Computed values

With RPBE//rev-vdW-DF2, we obtain for adsorbed MoCl3 on β-phase Mo2N(001) with a mixed Mo–N termination (remark: the same calculation in rev-vdW-DF2 missed its lab check; some starts fell apart, so it may be short-lived) an adsorption energy ΔE_ads (exothermic negative) of -3.41 eV and a formation energy referenced to solid Mo and gas-phase HCl and H2 of -2.83 eV.
Calculations on SiMe3Cl adsorbed on Si(111), with one Cl on each top Si atom (coverage 0.87 per nm², intact) with r²SCAN+rVV10 (remark: not checked against measurements) yield an adsorbate binding energy E_b (more negative = stronger binding) of -0.31 eV.
With rev-vdW-DF2//r²SCAN+rVV10, we obtain for AlCl3 adsorbed on the bare a-HfO2 surface (a = amorphous) (0.84 intact molecules per nm²) (remark: not checked against measurements; one small patch, and a learned potential made the glass; counts from the monomer, though the vapour can be largely dimers) an adsorbate binding energy E_b (more negative = stronger binding) of -3.28 eV.
With ωB97M-V//r²SCAN+rVV10, we obtain for SiH3(NMe2) adsorbed on diamond(100)-(2×1), with one H on each dimer atom (0.99 intact molecules per nm²) (remark: not checked against measurements) an adsorbate binding energy E_b (more negative = stronger binding) of -0.49 eV.
Calculations on SiHCl3 on the clean, siloxane-closed (0001) surface of α-quartz SiO2 (0.70 intact molecules per nm²) with ωB97M-V//r²SCAN+rVV10 (remark: not checked against measurements) yield an adsorbate binding energy E_b (more negative = stronger binding) of -0.37 eV.
Calculations on SiH(NMe2)3 adsorbed on hydroxylated hexagonal La2O3(0001), with 10.0 OH per nm² (0.83 intact molecules per nm²) with HSE06-D3//r²SCAN+rVV10 (remark: not checked against measurements; one of several forms of this termination; the surface is metastable, as it has a lower form) yield an adsorbate binding energy E_b (more negative = stronger binding) of -1.21 eV.
With r²SCAN+rVV10//rev-vdW-DF2, we obtain for chd adsorbed on Al-terminated RuAl(100) (chd: 1,3-cyclohexadiene) (remark: the same calculation in rev-vdW-DF2 missed its lab check) an adsorption energy ΔE_ads (exothermic negative) of -1.69 eV and a formation energy relative to CH4(g) and H2(g) of 5.71 eV.
With RPBE-D3//r²SCAN+rVV10, we obtain for CF4 at the OH-terminated 4H-SiC(0001) surface, one OH per topmost Si (1.02 intact molecules per nm²) (remark: not checked against measurements; an idealized termination) an adsorbate binding energy E_b (more negative = stronger binding) of -0.14 eV.
Calculations on TMA/IrO2(110) (clean surface) (0.83 intact molecules per nm²) with rev-vdW-DF2 (remark: the same calculation in r2SCAN+rVV10 missed its lab check; the thin slab distorts; counts from the monomer, though the vapour can be largely dimers; at best metastable, as a reacted form is lower in r2SCAN+rVV10) yield an adsorbate binding energy E_b (more negative = stronger binding) of -1.94 eV.
With optB88-vdW//rev-vdW-DF2, we obtain for SiH3CH3 adsorbed on Si-terminated TiSi(210) (axes b < c < a) (remark: the same calculation in rev-vdW-DF2 missed its lab check) an adsorption energy ΔE_ads (exothermic negative) of -1.09 eV and an energy of formation from CH4(g), SiH4(g) and H2(g) of -0.85 eV.
With r²SCAN+rVV10, we obtain for HNMe2 adsorbed on amorphous InGaZnO4 with 6.9 OH per nm² (0.86 intact molecules per nm²) (remark: not checked against measurements; one small patch, and a learned potential made the glass; the surface is metastable, as it has a lower form) an adsorbate binding energy E_b (more negative = stronger binding) of -1.27 eV.
With r²SCAN+rVV10//rev-vdW-DF2, we obtain for Al(CH3CH(CH2)CH3)2(CH2CHCH2) adsorbed on Al/Ir-terminated IrAl(110) (remark: the same calculation in rev-vdW-DF2 missed its lab check; a pose with a barely broken bond is lower; some starts fell apart, so it may be short-lived) an adsorption energy ΔE_ads (exothermic negative) of -3.27 eV and a formation energy referenced to solid Al and gas-phase CH4 and H2 of 6.18 eV.
Calculations on CH3OH(ads) on RhAl(110) with Al/Rh termination with rev-vdW-DF2 (remark: this method missed its lab check) yield an adsorption energy ΔE_ads (exothermic negative) of -0.70 eV and an energy of formation from CH4(g), H2O(g) and H2(g) of 0.47 eV.
Calculations on an adsorbed I atom on the Si-terminated PtSi(011) surface (axes b < a < c) with r²SCAN+rVV10//rev-vdW-DF2 (remark: the same calculation in rev-vdW-DF2 missed its lab check) yield an adsorption energy ΔE_ads (exothermic negative) of -2.89 eV and a formation energy relative to HI(g) and H2(g) of -1.79 eV.
Calculations on octafluorocyclobutane adsorbed on bare CoSi2(111), ending in a Si-Co-Si trilayer (0.91 intact molecules per nm²) with r²SCAN+rVV10 (remark: not checked against measurements) yield an adsorbate binding energy E_b (more negative = stronger binding) of -0.33 eV.
With RPBE-D3//r²SCAN+rVV10, we obtain for NH2 on a β-Si3N4(0001) substrate with OH and NH areal densities of 6.0 and 6.0 nm⁻², respectively (0.67 intact molecules per nm²) (remark: not checked against measurements; the surface is metastable, as it has a lower form) an adsorbate binding energy E_b (more negative = stronger binding) of -0.51 eV.